First-principles data

## a-SiO2 with 4.1 F/nm², reaction RuO4 → RuO4* (with its Ru=O added across a bond of the surface's Si, which opens), cell footprint 1.45 nm²
r²SCAN+rVV10 results
remark: an unconfirmed saddle; one patch of a glass that a learned potential made; the slab has a lower form
Bader charge of the reacting Si atom at the transition state: 3.35 e
Bader charge of the reacting Ru atom at the transition state: 2.46 e